First-principles data

When a C atom (bonded to 3 H and Zn, and to Ti of the surface; one of 2 alike) of intact adsorbed ZnMe2 on bare C54-TiSi2(001) (coverage 0.64 per nm²) is calculated with RPBE ΔSCF on r²SCAN+rVV10 geometries (remark: its lab check passed, but had no case like this; the thin slab distorts; the surface is metastable, as it has a lower form), the C 1s BE (vs. E_F, one-point calibration to experiment) is 283.97 eV.
We ran PBEsol on a single Nb adatom at a close-packed step of Mo(110) and found that its energy at the lower step edge relative to the terrace is -0.885 eV.
When AlAs [F-43m, #216] (in tension along [210], other stresses relaxed) is calculated with r²SCAN, the stored elastic energy at 30% elongation is 443.0 meV/atom.
We ran HSE06 on r²SCAN+rVV10 geometries on ZrO2:Y,V (9.38 and 9.38 cat%, respectively) in the monoclinic P21/c phase (stress-free, one quasi-random Zr26Y3V3O64 cell) (remark: not checked against measurements) and found that its theoretical E_g (counting any defect levels) is 3.49 eV.
When F on O's site next to Mg on Al's site in α-Al2O3 [R-3c] (charge -1, spin 1/2, about C1 symmetry, nucleus: Al with 5 O at 1.83 to 2.04 Å, with the most spin) is calculated with HSE06 (remark: this charge is never the stable one; the isotropic part lacks core polarization), the smallest-magnitude principal value of the ²⁷Al hyperfine tensor is 778 MHz, the aluminum-27 A-tensor principal value ranked second by magnitude is 779 MHz and the largest-magnitude principal component of A(²⁷Al) is 863 MHz.
We ran LAK on r²SCAN geometries on an O atom (bonded to 2 Ga and 1 Zn; to 2 Ga and 2 Zn without the defect; 1.68 Å from the defect) at an O vacancy holding one H (charge -1; as H on metal; the missing O was bonded to 1 Ga and 2 Zn; nearest metals Zn at 1.5 Å, Zn at 2.1 Å, Ga at 2.7 Å, Ga at 2.9 Å and Ga at 3.4 Å) in amorphous oxide of Ga and Zn in the atomic ratio 1:1 (remark: such values missed their lab check; a learned potential made the glass; metals trap two of the electrons) and found that its ¹⁷O quadrupolar coupling constant C_Q is 4.40 MHz.
We ran r²SCAN on vacancy-assisted Hf migration in Al3Ru2 [I4/mmm, #139] (starting from Hf on Ru's site and a vacancy of Ru, whose lowest pair has Hf moved to Al's site, rich limits set by the pure elements or spontaneous vacancies, ignoring other compounds) (remark: this method missed its lab check; an upper bound; diffusion in real samples may be far faster) and found that its activation energy for diffusion including vacancy formation in the ruthenium-rich limit is 5.51 eV and its activation energy for diffusion including vacancy formation in the aluminum-rich limit is 3.60 eV.
We ran rev-vdW-DF2 on I adatom on Rh(111) precovered with 7.0 Cl atoms per nm² (1.01 nm² cell) (remark: this method missed its lab check on clean surfaces) and found that its adsorption energy ΔE_ads (exothermic negative) is -2.17 eV and its ΔΔE_ads vs. clean surface (positive = weaker binding) is 1.23 eV.
We ran PBEsol ΔSCF on r²SCAN+rVV10 geometries on a surface W atom (bonded to 10 W, and to Ga of the adsorbate; level with the adsorbate-free surface's top heavy atom; one of 3 alike) beside the adsorbed product of the step GaMe3 → GaMe2* + Me* on uncovered (110) face of tungsten (coverage 0.88 per nm²) (remark: its lab check passed, but had no case like this; the product may have lower forms) and found that its W 4f7/2 BE (vs. E_F, one-point calibration to experiment) is 31.16 eV and its W 4f7/2 binding energy shift relative to the substrate peak is -0.23 eV.
We ran r²SCAN-D4/SMD//B3LYP-D4 on Ga–As bond cleavage in Ga(OH)2(H2O)-AsH2 (a cluster model of GaAs) by HF in aqueous solution (6 further explicit waters, etchant at 1 mol/L, a path on which the metal first binds the new group) (remark: this method missed its lab check; the change with temperature is unreliable; the metal has fewer neighbors than in many solids, so may react far more easily than its film; the metal may hold too few waters; ωB97M-V's barriers on metals are below measured ones) and found that its log10 of the reaction rate per bond in 1/s from the Eyring equation at 80 °C with 1 M etchant is 3.1.
When heavily doped InSb (F-43m) with 6.25% substitution of Sb by Si ([Si] = 9.0×10²⁰ cm⁻³) (periodic array of neutral dopants, at the undoped r2SCAN+rVV10 lattice, no spin-orbit coupling) is calculated with LAK on r²SCAN geometries (remark: not checked against measurements), the free-hole count per dopant is 1.
We ran r²SCAN+rVV10//rev-vdW-DF2 on *CHCHCHC → *CCHCHC + *H on Ni2Al3(10-11) (Al-terminated) (remark: not checked against measurements) and found that its Δ_rE for separately adsorbed species is 0.25 eV.